According to transition-state theory on r2SCAN+rVV10, the reaction O-SiMe2(NMe2)* + H2 → O-SiHMe2* + HNMe2 (co-reactant's ligand exchange; following O-H* + SiMe2(NMe2)2 → O-SiMe2(NMe2)* + HNMe2; the grafted Si is bonded to one O of the surface) on α-cristobalite SiO2(101) surface with a single-silanol density of 4.9 nm⁻² (in-plane supercell area 1.63 nm²) (remark: this method missed its lab check on barriers) has a log10 of the rate of crossing the barrier in s⁻¹ (from the gas at 1 Torr, per free site, 100 °C) of -24.3, a log10 of the rate of crossing the barrier in s⁻¹ (from the gas at 1 Torr, per free site, 200 °C) of -18.4, a log10 of the rate of crossing the barrier in s⁻¹ (from the gas at 1 Torr, per free site, 300 °C) of -14.6 and a log10 of the rate of crossing the barrier in s⁻¹ (from the gas at 1 Torr, per free site, 400 °C) of -11.9.
According to transition-state theory on RPBE//r2SCAN+rVV10, the etch step (*Si)SiF3 + HCl(g) → *SiH + SiClF3(g) (HCl breaking the last Si-Si back bond; once the site has reacted with 2 F2) on F-terminated Si(111) (one F per surface Si atom) (A_cell = 1.15 nm²) (remark: r2SCAN+rVV10 missed its lab check on barriers; a lower path may exist; an adsorbed atom starts beneath the surface; other bonds change too) has a log10 of the rate of crossing the barrier in s⁻¹ (from the gas at 1 Torr, per free site, 25 °C) of -32.9, a log10 of the rate of crossing the barrier in s⁻¹ (from the gas at 1 Torr, per free site, 250 °C) of -17.6 and a log10 of the rate of crossing the barrier in s⁻¹ (from the gas at 1 Torr, per free site, 600 °C) of -9.3.
According to transition-state theory on RPBE//r2SCAN+rVV10, the reaction SiHCl3(g) → SiHCl2* + Cl* (dissociative adsorption; SiHCl2 goes to the Ge atom and Cl to the Si atom) at the two atoms of one dimer (bare Si and bare Ge) on Si0.5Ge0.5(001) 2×1 surface with spectator H adatoms away from the reaction site, its in-plane lattice fixed to that of Si (−2.0% strain) (in-plane supercell area 2.36 nm²) (remark: r2SCAN+rVV10 missed its lab check on barriers; a barrierless path may exist; one random arrangement of the alloy) has a log10 of the rate of crossing the barrier in s⁻¹ (from the gas at 1 Torr, per free site, 400 °C) of -4.1, a log10 of the rate of crossing the barrier in s⁻¹ (from the gas at 1 Torr, per free site, 600 °C) of -2.8, a log10 of the rate of crossing the barrier in s⁻¹ (from the gas at 1 Torr, per free site, 800 °C) of -2.0 and a log10 of the rate of crossing the barrier in s⁻¹ (from the gas at 1 Torr, per free site, 1000 °C) of -1.5.